First-principles data

Formula  Space group  System  Functional  Remark  Result
beta-Ga2O3  -  pair made of O-site N and a Ga vacancy defect, charge +3, spin 1/2, on the Ga site with 4 O at a mean 1.84 Å and the O site with 3 Ga at a mean 1.91 Å, about Cs symmetry, nucleus: Ga with 4 O at 1.83 to 1.86 Å, 5.49 Å from the atom with the most spin  DD-PBE0 on HSE06 geometries  -  ⁶⁹Ga quadrupolar coupling constant C_Q 17.8 MHz; atomic spin population (Voronoi partitioning) 0.001 electrons
clean (001) face of TiSi2 in the C54 structure  -  C atom (bonded to 3 H and C; 2.5 Å above the adsorbate-free surface's top heavy atom) of intact adsorbed acetone, adsorbed at a surface density of 0.64 × 10¹⁴ per cm²  r2SCAN on r2SCAN+rVV10 geometries  the thin slab distorts; the surface is metastable, as it has a lower form  initial-state Bader charge of C (no core hole) -0.03 e; atoms-in-molecules (AIM) charge on C with the core vacancy present and its charge counted -1.12 e; adsorbate's uptake of Bader electrons in response to core ionisation (overstates the charge transfer) 0.43
OH/H-terminated Si(100)-(2×1) (one of each per dimer, all OH on the same side of the dimer row)  -  O atom (in a molecule with no bond to the surface; bonded to H and C; accepting an H bond from O, donating an H bond to O) of intact adsorbed iPrOH, adsorbed at a surface density of 0.85 × 10¹⁴ per cm²  r2SCAN ΔSCF on r2SCAN+rVV10 geometries  not checked against measurements  core-level O 1s binding-energy shift (relative to O bonded to H and C in gaseous iPrOH) -1.50 eV; initial-state part of the O 1s shift (relative to O bonded to H and C in gaseous iPrOH) 0.26 eV; final-state (screening) part of the O 1s shift (relative to O bonded to H and C in gaseous iPrOH) -1.76 eV
the reaction cyclo[CH2CH2CH2CHCH2CH2CHCH]* → cod* + H* on Si-terminated PtSi(011) (axes b < a < c)  -  cod: 1,5-cyclooctadiene  harmonic transition-state theory on rev-vdW-DF2  this method missed its lab check on barriers  log10(k_1/s⁻¹), forward step, T = 200 °C -5.8; log10(k_1/s⁻¹), forward step, T = 300 °C -2.4; log10(k_1/s⁻¹), forward step, T = 400 °C -0.1; log10 k_b (s⁻¹ per site, unit coverages) at 300 °C -2.7
a-In–Ga–Zn–O with cation ratio In:Ga:Zn = 2:1:1  -  Ga atom (with a share of the trapped electrons; neighbours O at 1.83, 1.87 and 1.91 Å; nearest metal Ga at 2.64 Å; 1.58 Å from the defect) at an O vacancy (charge 0; the missing O was bonded to 1 In and 2 Ga; nearest metals Ga at 1.6 Å, Ga at 1.6 Å, In at 2.1 Å, Zn at 3.2 Å and In at 3.2 Å)  r2SCAN meta-GGA  not checked against measurements; a learned potential made the glass; with the core hole its sign may differ  Ga 1s binding energy shift without final-state effects, relative to the Ga average in the defect-free film 0.32 eV; ΔE_B(Ga 1s, initial state) with respect to the same site in the defect-free cell 0.25 eV
L12 Al3Sc  -  Sc-site Cu  GGA-PBEsol  not checked against measurements  formation energy relative to the unstrained crystal at -1.5% hydrostatic volume strain -32 meV; formation energy relative to the unstrained crystal at +1.5% hydrostatic volume strain 26 meV; strain-induced change in formation energy for the most favourable defect orientation, (001) biaxial strain of -2% -116 meV; strain-induced change in formation energy for the most favourable defect orientation, (001) biaxial strain of +2% 12 meV; strain-induced shift in formation energy for the lowest-energy defect orientation, uniaxial stress along [100], -1% strain -21 meV; strain-induced shift in formation energy for the lowest-energy defect orientation, uniaxial stress along [100], +1% strain -3 meV
zinc-blende AlAs  F-43m, no. 216  Mg at an interstitial site, q = +2, defect density 1×10²⁰ cm⁻³, RTA at 300 K, without phonon-carrier scattering  HSE06 (partly with r2SCAN force constants) + T-matrix and Boltzmann transport  the same calculation in r2SCAN missed its lab check on dopants that give free carriers; the defect's scattering is probably a little low  frequency at which the cumulative κ_L reaches 50% of its total 1.8 THz; phonon MFP at 50% thermal conductivity accumulation 500 nm
oxidative attack of H2O2 on the Ge–Si bond of the Ge(SiH3)(OH)2–SiH3 cluster model of SiGe in water  -  no further explicit waters, etchant at 1 mol/L, one-step oxidation  DLPNO-CCSD(T)/CBS//B3LYP-D4 plus ωB97M-V/SMD solvation  this method missed its lab check  free energy of the pre-reaction complex with respect to the isolated reactants at 25 °C 19.6 kJ/mol; Gibbs energy of the transition state relative to the separated reactants (Ge-O forms, Si-O forms, Ge-Si breaks, O-O breaks and H transfer, 25 °C) 135.4 kJ/mol; ΔG of the product complex vs. separated reactants (25 °C) -456.2 kJ/mol
adsorbed AlCl2F on Al/Co-terminated CoAl(110)  -  -  RPBE//rev-vdW-DF2  the same calculation in rev-vdW-DF2 missed its lab check; some starts fell apart, so it may be short-lived  adsorbate binding energy (negative = attractive) -1.12 eV; formation energy referenced to solid Al and gas-phase HCl, HF and H2 -4.23 eV
SiBr4 adsorbate on the silicon-terminated (112) face of tetragonal-phase WSi2  -  -  optB88-vdW//rev-vdW-DF2  the same calculation in rev-vdW-DF2 missed its lab check  adsorbate binding energy (negative = attractive) -0.65 eV; formation energy w.r.t. HBr(g) + SiH4(g) + H2(g) -3.73 eV
isolated TiO2(001) slab of 6 cation layers cleaved from bulk anatase (I41/amd)  -  2×2 surface unit cell, area 57 Å², HCl adsorbed on both sides, 3 on each  one-shot HSE06 on r2SCAN+rVV10 orbitals and geometries  not checked against measurements  surface energy per unit area (mean of both faces, relative to the crystal and free HCl at 0 K) 0.07 J m⁻²; energy of adsorption on the initially bare film, per HCl (negative when energetically favoured) -1.204 eV
a-SiO2 slab with 4.1 surface OH per nm²  -  reaction OH* + benzotriazole → C6H4N3* + H2O, cell footprint 1.45 nm²  HSE06-D3(BJ)//r2SCAN+rVV10  not checked against measurements; one patch of a glass that a learned potential made; the slab has a lower form  ΔE, separated reactants → adsorbed products -0.47 eV; reaction energy including product desorption, relative to the separated reactants 0.10 eV; gaseous product desorption energy 0.57 eV
pristine Ir(111)  -  Cl atom (in Cl3MoO; bonded to Mo, and to Ir of the surface; Cl-Mo 2.38 Å, Cl-surface Ir 2.42 Å) of reacted MoOCl4 (split into Cl3MoO (on Ir) and Cl (on Ir)), adsorbed at a surface density of 0.98 × 10¹⁴ per cm²  r2SCAN+rVV10  other products may be lower  height z (z = 0 at the top heavy atom of the adsorbate-free surface) 2.5 Å
N-doped amorphous In-Zn-O (one N_O, In:Zn = 1:2)  -  at an O site originally bonded to Zn at 1.93 Å, Zn at 2.07 Å, Zn at 2.07 Å, Zn at 2.15 Å, Zn at 2.16 Å  HISS  a learned potential made the glass; not checked against measurements, and a related check on crystals missed; one site in one model  ΔE_rxn of O vacancy filling (½N2 reference, charge 0 → -1, E_F = E_C, negative when favored) -0.35 eV; ΔE_rxn of O vacancy filling (½N2 reference, charge +2 → -1, E_F = E_C, negative when favored) 0.76 eV
Br-transfer step from adsorbed BBr3 to the Mo(111) surface, BBr3* → BBr2* + Br*  -  -  rev-vdW-DF2  a reactant or product has no intact minimum  B–Br distance in the transition state, breaking bond 2.37 Å; magnitude of the imaginary vibrational wavenumber at the saddle point, slab kept rigid 55 cm-1; Bader charge on the adsorbate in the transition state (net) -1.00 e; zero-point energy contribution to the forward activation barrier -0.01 eV
CoSi2  Fm-3m, no. 225  Si-site Re  r2SCAN meta-GGA  not checked against measurements  formation energy above that of the most favorable Re site, at the Co-rich extreme where the formation energy of a native defect falls to zero 0.00 eV; formation energy above that of the most favorable Re site, at the Si-rich extreme where the formation energy of a native defect falls to zero 0.39 eV; ΔE_f relative to the most stable Re site (midpoint chemical potentials) 0.16 eV
a-In–Ga–Zn–O with cation ratio In:Ga:Zn = 4:2:3  -  O atom (bonded to 2 In and 2 Zn; 2.53 Å from the defect) at an O vacancy holding one H (charge -1; as H on metal; the missing O was bonded to 3 In; nearest metals In at 1.4 Å, In at 2.1 Å, In at 2.3 Å, Zn at 2.9 Å and Zn at 3.3 Å)  r2SCAN meta-GGA  not checked against measurements; a learned potential made the glass; it may ionize in a larger cell; metals trap two of the electrons, and in HSE06 such forms are almost never as stable as charge +1; without the cell's charged background, about 0.2 eV higher per unit of positive charge; with the core hole its sign may differ  O 1s binding energy shift without final-state effects, relative to the O average in the defect-free film -0.13 eV; ΔE_B(O 1s, initial state) with respect to the same site in the defect-free cell -0.05 eV
the second intermediate in the aqueous cleavage of the Ga-O bond of Ga(OH)2(H2O)-OSi(OH)3 (a cluster model of a silicate of Ga) by F⁻  -  3 further explicit waters, etchant at 1 mol/L, a path on which the metal first binds the new group; at this point: with the bond whole and a new group other than water on the metal  B3LYP-D4/C-PCM  -  Ga(central)–O(leaving) bond length 2.283 Å; length of the new Ga-F bond 1.894 Å; angle between the newly formed bond and the leaving-group bond 180 deg
amorphous WO3 with 4.1 OH per nm² (a model of tungsten's native oxide)  -  reaction Mo(C6H6)2 → Mo(C6H6)* + C6H6, 1.46 nm² cell, gas at 10 Pa  transition-state theory on optB88-vdW//r2SCAN+rVV10  r2SCAN+rVV10 missed its lab check on sticking probabilities; a lower path may exist; a structure isn't fully relaxed; an electron probably moves on adsorption; an upper limit; from a constrained structure, not a true saddle; may be too low, as electrons probably enter the slab's coarsely sampled conduction band; one patch of a glass that a learned potential made; the adsorbed molecule is an ion; with estimated vibrations  log10 of the net turnover frequency in s⁻¹ at 150 °C, neglecting competing reactions 0.6; log10 of the net turnover frequency in s⁻¹ at 250 °C, neglecting competing reactions 2.8; log10 of the net turnover frequency in s⁻¹ at 350 °C, neglecting competing reactions 3.3; log10 of the net turnover frequency in s⁻¹ at 450 °C, neglecting competing reactions 2.9
aqueous half-reaction [Ce(OH)3(H2O)4]⁺ + e⁻ ⇌ [Ce(OH)3(H2O)3] + H2O  -  -  LC-ωPBE-D3(BJ)/SMD//B3LYP-D4 with no outer waters and a literature proton hydration energy  the same calculation in ωB97M-V/SMD missed its lab check; the method's mean absolute error on like measurements is 0.44 V  standard reduction potential on the SHE scale 0.86 V
Be  P63/mmc, no. 194  I3 (T2) fault on the (0001) plane  r2SCAN meta-GGA  not checked against measurements  fault energy per unit area 478 mJ/m²; unrelaxed fault energy 487 mJ/m²
NbN  P-6m2  Al migration by the vacancy mechanism, on N's site, paired with a vacancy of N  r2SCAN meta-GGA  not checked against measurements  solute–vacancy binding energy (positive = attractive) 0.53 eV
TiN(001)/a-HfO2/TiN(001) stack with 5.2 extra O atoms per nm²  -  Hf atom (bonded to 7 O at 2.07 to 2.24 Å and 1 N at 2.73 Å; bonded to the added O; 2.6 Å into the amorphous HfO2 from the electrode's outer plane) at interstitial O (1.8 Å into the amorphous HfO2 from the electrode's outer plane) in a stack  LAK ΔSCF on r2SCAN geometries  atoms' shifts narrowly missed their lab check; one small model of the interface; the stack has a lower, rebuilt form; includes a wider rearrangement of the stack; atoms move off their sites; the shift's zero is unsure by a few tenths of an eV; the frozen core made Hf's shifts 21% too large in test molecules  Hf 4f CLS vs. the mean BE 3–5.5 Å from the metal in defect-free a-HfO2 -0.20 eV
O vacancy with added H near the amorphous SiO2/amorphous InGaZnO4 interface (model 2)  -  5.7 angstroms inside the SiO2 (amorphous) from interface 1  r2SCAN meta-GGA  one site in one model; the passivant doesn't stay bonded at the defect; its depth differs with its charge; not checked against measurements  DFT reaction energy of passivation against H2 molecules, E_F at mid-gap in amorphous InGaZnO4 (negative values exothermic) -1.27 eV
WC  P-6m2, no. 187  silicon atoms randomly occupying tungsten lattice sites, concentration 6% on the tungsten sublattice, 2.9 per 100 sites overall, frozen ions, orientationally averaged  PBEsol + Kubo-Greenwood  not checked against measurements  residual electrical resistivity 227 uOhm cm; residual electrical resistivity normalized by defect concentration 77 μΩ cm per % of sites
*Al(C2H5)2 + *TiCl4 → *Al(C2H5)2Cl + *TiCl3 on Al-terminated Al3Ti(110)  -  -  RPBE//rev-vdW-DF2  this method puts whole depositions too far uphill  ΔE_r (each adsorbed species calculated separately) 0.32 eV
H/Si(001)-(2×1)  -  reaction H* + H* → H2(g) (recombinative desorption) at neighbouring atoms of two dimers in one row (Si-H and Sn-H), cell cross-section 2.36 nm² parallel to the surface  HSE06-D3(BJ)//r2SCAN+rVV10  not checked against measurements  reaction energy ΔE_r to the isolated products 1.72 eV; reaction energy to the adsorbed products, before desorption 1.60 eV; ΔE_des of the gaseous product 0.12 eV
amorphous HfO2 surface with OH at an areal density of 6.7 nm⁻²  -  Hf atom (bonded to 3 N and 5 C, and to O of the surface) of intact adsorbed HfCp(NMe2)3, adsorbed at a surface density of 0.84 × 10¹⁴ per cm²  HSE06 ΔSCF on r2SCAN+rVV10 geometries  its lab check passed, but had no case like this; one small patch, and a learned potential made the glass; its calibration, in a metal, may not carry over; at best metastable, as a reacted form is lower; a bond of the surface opens; less sure for a transition metal in a compound  Hf 4f7/2 BE (vs. E_vac of the adsorbate-free surface, one-point calibration to experiment) 20.62 eV
rock salt Al0.83Sc0.17N with Lu on 4.17% of the cation sites  -  stress-free, one quasi-random Al38Sc8Lu2N48 cell  GGA-PBEsol  not checked against measurements  a 4.169 Å
bare W(110) surface  -  reaction HBpin → C6H12BO2* + H* (by C-H scission; HBpin = pinacolborane), cell footprint 1.13 nm²  r2SCAN+rVV10  -  Bader partial charge on the reacting W atom in the transition-state structure 0.25 e; Bader partial charge on the reacting C atom in the transition-state structure -0.24 e; Bader partial charge on the reacting H atom in the transition-state structure -0.11 e
substitutional Al on the Ni site 0.7 Å below the Ni-terminated δ-Ni2Si(100) surface  -  shortest axis b, longest axis c, aluminum relaxes out of the lattice site  rev-vdW-DF2  -  z(Al) − z(top atoms of clean surface) 0.19 Å; off-site displacement of Al 0.87 Å; minimum Al–Ni interatomic distance 2.43 Å; minimum Al–Si interatomic distance 2.44 Å; Bader charge on Al 1.38 e; max. host atom displacement 0.20 Å
adsorption layer of CH3O on the (210) facet of HfSi (silicon termination, cell edges b < c < a)  -  1.07 nm² of surface per periodic cell  optB88-vdW//rev-vdW-DF2  not checked against measurements; the surface itself rearranges; at best metastable in rev-vdW-DF2; may be far too high, as forms that rebuild the surface were set aside  mean formation energy per adsorbate at 12.2 per nm², referenced to CH4(g), H2O(g) and H2(g) 0.36 eV